Calculated properties

formula, symmetry, system, functional, remark, result
MgScNO, Pbcm, at 1.5 GPa, TASK, doubtful, hole conductivity effective mass (directional harmonic mean) 0.512 m₀
TiAg6Al6, "Immm, no. 71", -, EAM (force field), without LO-TO splitting, highest optical phonon frequency at Γ 303 cm^-1